Calculated properties

orthorhombic W-Pd compound WPd2 (Immm, No. 71), +3% equibiaxial strain in (001), other strain components zero
functional: HSE06
average DOS within approximately ±0.2 eV of the Fermi level: 0.443 states/eV per atom
average band velocity magnitude at EF: 6.494 10⁵ m/s
energy difference ΔE with respect to the unstrained lattice: 48.05 meV per atom
average in-plane stress (tensile positive): 16.06 GPa

hexagonal NbTiB4 (niobium titanium boride) (P6/mmm, No. 191), using the ZrTiB4 cell parameters
functional: r²SCAN
average DOS within approximately ±0.2 eV of the Fermi level: 0.273 states/eV per atom
Drude plasma energy ħω_p averaged over directions: 6.481 eV
free-carrier plasma energy in the ab plane: 6.551 eV
Drude plasma energy ħω_p along the c axis: 6.338 eV
(ρλ)_avg over directions: 9.175 10⁻¹⁶ Ω m²
ρλ figure of merit for basal-plane transport: 8.950 10⁻¹⁶ Ω m²

orthorhombic TiMo2TaSi4 (titanium molybdenum tantalum silicide) (Pmm2, No. 25), -1.5% uniaxial strain parallel to [010]
functional: HISS
average DOS within approximately ±0.2 eV of the Fermi level: 0.297 states/eV per atom
energy difference ΔE with respect to the unstrained lattice: 3.042 meV per atom
longitudinal stress in uniaxial tension (+) or compression (−): -4.497 GPa

hexagonal Sc-Zr-Zn compound ScZrZn6 (P-6m2, No. 187)
functional: HISS+SOC
average DOS within approximately ±0.2 eV of the Fermi level: 0.295 states/eV per atom

Sr2Ga3Al (Cm)
functional: r2SCAN+SOC
average DOS within approximately ±0.2 eV of the Fermi level: 0.177 states/eV per atom

hexagonal diamond Sn (P63/mmc), -0.5% biaxial strain in the (0001) plane
functional: PBEsol
average DOS within approximately ±0.2 eV of the Fermi level: 0.054 states/eV per atom
energy difference ΔE with respect to the unstrained lattice: 0.742 meV per atom
average in-plane stress (tensile positive): -0.479 GPa

orthorhombic Rh-Ni compound Rh2Ni3 (Immm, No. 71), (100) biaxial strain, ε = -1.5%
functional: r2SCAN+rVV10
average DOS within approximately ±0.2 eV of the Fermi level: 0.977 states/eV per atom
spin polarization near the Fermi level: -62.72 %
largest atomic spin magnetic moment: 0.952 Bohr magnetons

cubic Mg-Cu-Sn compound Mg2CuSn (F-43m, No. 216), using the Li2CuSn cell parameters
functional: LDA
remark: doubtful
average DOS within approximately ±0.2 eV of the Fermi level: 0.365 states/eV per atom
average band velocity magnitude at EF: 9.604 10⁵ m/s

orthorhombic Si2Ge3C (Imm2, No. 44), at 10 gigapascals
functional: GFN1-xTB (tight binding)
average DOS within approximately ±0.2 eV of the Fermi level: 0.043 states/eV per atom

Sn3Se4TeS (Cm), on the lattice of Pt3Se4TeS
functional: rVV10
average DOS within approximately ±0.2 eV of the Fermi level: 0.310 states/eV per atom

orthorhombic Ba-Ca compound Ba3Ca (Cmmm, No. 65)
functional: r²SCAN
average DOS within approximately ±0.2 eV of the Fermi level: 1.238 states/eV per atom
Drude plasma energy ħω_p averaged over directions: 2.250 eV
(ρλ)_avg over directions: 34.73 10⁻¹⁶ Ω m²

Ti2Si (P-62m)
functional: HSE06
average DOS within approximately ±0.2 eV of the Fermi level: 0.353 states/eV per atom

Mn2P (I4/mcm)
functional: r²SCAN
average DOS within approximately ±0.2 eV of the Fermi level: 1.048 states/eV per atom

Pb2SiGe3 (P3m1)
functional: HSE03
average DOS within approximately ±0.2 eV of the Fermi level: 0.092 states/eV per atom

hexagonal Ti-Rh-Al compound TiRhAl (P6_3/mmc, No. 194)
functional: PBEsol+SOC
average DOS within approximately ±0.2 eV of the Fermi level: 0.700 states/eV per atom

tetragonal Hf2RhNiCu2Al2 (P-4m2, No. 115)
functional: HSE12s
average DOS within approximately ±0.2 eV of the Fermi level: 0.431 states/eV per atom